PET-OMat-S (machine-learned potential) gives a neutral Sm monovacancy in SmBi₂O₄Br [No. 123] (32-atom cell, from the pure elements) an E_form of 13.7 eV.
SevenNet-0 (machine-learned potential) predicts that neutral interstitial Pd in Pd₃AuSn₂Sb₆ [No. 148] (24-atom cell, from the pure elements) has an E_form of -0.2 eV.
SevenNet-l3i5 (machine-learned potential) gives neutral interstitial Ba in Ba₂CaTaO₆ [No. 12] (30-atom cell, from the pure elements) an E_form of 1.4 eV.
PET-MAD-S 1.6 (machine-learned potential) gives a neutral B interstitial defect in Ta₂CN [No. 187] (32-atom cell, from the pure elements) an E_form of -1.6 eV.
HSE06 predicts that a neutral Zn antisite on the Al site in Y₂ZnAl [No. 38] (24-atom cell, from the pure elements) (remark: doubtful: it includes the strain energy of another functional's geometry) has an E_form of 0.3 eV.
r²SCAN+D3(BJ)-ATM gives a neutral Zn-on-Pt antisite (8-fold site) in La2Pt3Zn4In [P-4m2] (30-atom cell, from the pure elements) (remark: doubtful: it includes the strain energy of another functional's geometry) an E_form of 1.0 eV.
r2SCAN gives a neutral As monovacancy in MnRu₂As [No. 123] (32-atom cell, from the pure elements) an E_form of 1.3 eV.
PET-MAD-S 1.6 (machine-learned potential) predicts that a neutral In monovacancy in LaRhIn [No. 157] (27-atom cell, from the pure elements) has an E_form of 2.0 eV.
PET-OMat-S (machine-learned potential) gives a neutral Zr antisite on the Al site in ZrRuAl [No. 157] (27-atom cell, from the pure elements) an E_form of 1.0 eV.
SevenNet-0 (machine-learned potential) gives a neutral Hf monovacancy (next to 6 Te) in HfZrSe₂Te₂ [No. 156] (48-atom cell, from the pure elements) (remark: doubtful: it includes the strain energy of another functional's geometry) an E_form of 3.0 eV.
r2SCAN predicts that a neutral Cu-on-Co antisite (next to 9 Co and 3 Cu) in Co2AgCu [Cm] (36-atom cell, from the pure elements) has an E_form of 0.2 eV.
PBEsol predicts that a neutral N monovacancy (next to 4 Sc) in CaSc₂SiN₄ [No. 63] (48-atom cell, from the pure elements) has an E_form of 3.8 eV.
r²SCAN+SOC predicts that a neutral H interstitial defect in IrSn₄ [No. 12] (30-atom cell, Ir-rich) (remark: doubtful: it includes the strain energy of another functional's geometry) has an E_form of 0.6 eV.
r²SCAN+SOC gives a neutral Sc monovacancy (3-fold site) in Sc₃GeN₂ [No. 194] (36-atom cell, from the pure elements) (remark: doubtful: it includes the strain energy of another functional's geometry) an E_form of 4.0 eV.
r2SCAN gives a neutral Sn monovacancy (next to 1 Si and 3 Sn) in Sn₃Si₅ [No. 156] (32-atom cell, Sn-rich) an E_form of 0.2 eV.
optB88-vdW predicts that a neutral Co monovacancy (next to 6 Co, 1 Mo and 5 W) in W₂MoCo₃ [No. 25] (36-atom cell, from the pure elements) (remark: doubtful: it includes the strain energy of another functional's geometry) has an E_form of 1.6 eV.
WC predicts that a neutral Cs monovacancy in CsB₃H₃ [No. 225] (28-atom cell, from the pure elements) (remark: doubtful: it includes the strain energy of another functional's geometry) has an E_form of 4.2 eV.
PBEsol predicts that a neutral Au monovacancy in CoAuAgSn₂ [No. 156] (30-atom cell, from the pure elements) has an E_form of 0.8 eV.
PBEsol predicts that a neutral In-on-Ga antisite in In3GaTeS3 [Pm] (32-atom cell, from the pure elements) has an E_form of 0.0 eV.
r2SCAN predicts that a neutral O monovacancy (site 1 of 3) in Mn₄SnO₈ [No. 12] (26-atom cell, from the pure elements) (remark: not the ground state) has an E_form of 3.8 eV.
optB86b-vdW gives a neutral Cu antisite on the Sn site (next to 3 Au and 3 In) in AuCuIn₂Sn₄ [No. 156] (32-atom cell, from the pure elements) (remark: doubtful: it includes the strain energy of another functional's geometry) an E_form of 0.4 eV.
HSE06 gives a neutral Li interstitial defect in Sr₂Au₂PAs [No. 187] (24-atom cell, from the pure elements) (remark: doubtful: it includes the strain energy of another functional's geometry) an E_form of 1.5 eV.
TM gives a neutral Pt monovacancy in Zr₂PtNiGe₄ [No. 6] (32-atom cell, from the pure elements) (remark: doubtful: it includes the strain energy of another functional's geometry) an E_form of 1.6 eV.
PBEsol predicts that a neutral Se antisite on the S site (site 4 of 5) in Cd₅ZnS₅Se [No. 8] (36-atom cell, from the pure elements) has an E_form of 0.2 eV.